DFT results

ordered Sn₀.₁₂₅Ge₀.₇₅Si₀.₁₂₅ [I-4], point defect Al_{Ge} (site 2 of 3), 1 out of 24
functional: DFT (r2SCAN)
a: 5.747 angstrom
unit cell dimension c: 11.56 angstrom
mean dopant–neighbour distance over the 4 closest atoms: 2.507 angstrom
atomic volume change ΔΩ/Ω_0: 0.359 %

CsMgBr3 [P63/mmc], neutral Cs vacancy, 30-atom cell, from the pure elements
functional: hybrid DFT (HSE06)
remark: doubtful: it includes the strain energy of another functional's geometry
defect formation enthalpy ΔH_f: 5.68 eV

Mg₁₂AuIn₃ [P4/mmm], neutral point defect V_{Mg} (site 2 of 5), 32-atom cell, chemical potentials of the pure elements
functional: MACE-MPA-0 (machine-learned potential)
defect formation enthalpy ΔH_f: 0.67 eV

ordered Sn₀.₅Ge₀.₂₅Si₀.₂₅ [P2₁/m]
functional: PET-OMAD-S (machine-learned potential)
volume: 27.7 Å^3/atom

NbPd₂Al₃ [P4/mmm], (101) surface plane, 14.1 Å thick film
functional: DFT (r2SCAN)
work function Φ: 4.45 eV

Rb₆AsBi [P-6m2]
functional: hybrid DFT (HSE06)
calculated band gap: 0.26 eV

MgTiIrRh [F-43m], neutral point defect V_{Ir}, 32-atom supercell
functional: hybrid DFT (HSE06)
DOS within ~0.4 eV of E_F: 0.252 states/eV per atom

PtPd5P [P4/mmm]
functional: DFT (r2SCAN)
volume: 15.1 Å^3/atom

ScHfCo2 [P4/mmm], (110) surface, 4.4 Å film
functional: HISS
remark: doubtful
work function Φ: 3.93 eV

TiNb₅C₂N₄ [P1], point defect B_{C} (next to 6 Nb), 1 out of 8
functional: hybrid DFT (HSE06)
DOS within ~0.4 eV of E_F: 0.297 states/eV per atom

ordered In₀.₄Ga₀.₆Sb [I-4m2], neutral point defect V_{In}, 30-atom cell, chemical potentials of the pure elements
functional: DFT (r2SCAN)
defect formation enthalpy ΔH_f: 2.47 eV

ordered Mg₀.₄Cd₀.₆Se₀.₄Te₀.₆ [Imm2]
functional: r²SCAN+rVV10
remark: doubtful: it includes the strain energy of another functional's geometry
formation enthalpy: -0.81 eV atom⁻¹

CaLaAgTe3 [P21/m]
functional: DFT-PBEsol
bulk modulus K: 40 GPa

Ir2Si [Pnma], Sb substituting for Ir (site 1 of 2), 1 in 16
functional: hybrid DFT (HSE06)
DOS within ~0.4 eV of E_F: 0.330 states/eV per atom

YRh2PdGa4 [R-3m], neutral Ga vacancy (10-fold site), 32-atom cell, from the pure elements
functional: DFT-PBEsol
remark: doubtful
defect formation enthalpy ΔH_f: 1.45 eV

Y2Hf2N3 [C2/m]
functional: HISS
DOS within ~0.4 eV of E_F: 0.270 states/eV per atom

Sc4RhCu2Ga [R-3m]
functional: SG4
remark: doubtful: it includes the strain energy of another functional's geometry
formation enthalpy: -0.55 eV atom⁻¹

Pd₂Si [Fm-3m], point defect Ga_{Si}, 1 out of 8
functional: MGGAC
DOS within ~0.4 eV of E_F: 0.425 states/eV per atom

2H-SnS₂ [P-3m1], point defect Ta_{Sn}, 1 out of 9
functional: optB88-vdW
remark: doubtful
net spin magnetic moment per cell: 0.407 μB
highest spin magnetic moment among all atomic sites: 0.148 μB

ScPt₄Al₃ [R-3m], (11-20) surface plane, 10.7 Å thick film
functional: HSE12s
work function Φ: 4.72 eV

FeAlGe [I4mm], point defect Sb_{Ge}, 1 out of 9
functional: DFT (r2SCAN)
a: 3.196 angstrom
unit cell dimension c: 7.853 angstrom
mean dopant–neighbour distance over the 10 closest atoms: 2.666 angstrom
atomic volume change ΔΩ/Ω_0: 2.984 %

ordered Sc₃AsTe₁.₅Se₀.₅ [C2/m], neutral point defect Se_{As}, 36-atom supercell
functional: OFR2
DOS within ~0.4 eV of E_F: 0.539 states/eV per atom

Ni₄AgS₈ [F-43m], (001) surface plane, 14.4 Å thick film
functional: MS-B86bl
work function Φ: 5.46 eV

Ba₆Ga₅O [R-3c], neutral point defect V_{Ba}, 24-atom cell, chemical potentials of the pure elements
functional: rev-vdW-DF2
defect formation enthalpy ΔH_f: 1.33 eV

FePtNi [P4mm], neutral point defect Fe_{Pt} (next to 5 Ni and 8 Pt), 24-atom cell, chemical potentials of the pure elements
functional: SevenNet-l3i5 (machine-learned potential)
defect formation enthalpy ΔH_f: 0.04 eV

Cu2Sn3Pb [Pn-3m]
functional: PET-OMat-S (machine-learned potential)
formation enthalpy: 0.04 eV atom⁻¹

Cs2TlSb [P21/m], (010) surface, 4.7 Å film
functional: DFT-PBEsol
specific surface energy: 0.20 J/m2

CaRh2GaSi [I4mm], In substituting for Ga, 1 in 5
functional: SevenNet-0 (machine-learned potential)
substitution energy: 0.79 eV

RbNbCl₆ [R-3m]
functional: hybrid DFT (HSE06)
calculated min. direct gap: 3.442 eV

In₂Al₄N₃P₃ [P1], point defect Sn_{In} (site 1 of 2), 1 out of 4
functional: DFT (LDA)
DOS within ~0.4 eV of E_F: 0.146 states/eV per atom

Cu₅Si [P-62m]
functional: DFT (LDA)
DOS within ~0.4 eV of E_F: 0.321 states/eV per atom

YBiSe [P4/nmm], (100) surface plane, 10.6 Å thick film
functional: AM05
work function Φ: 4.35 eV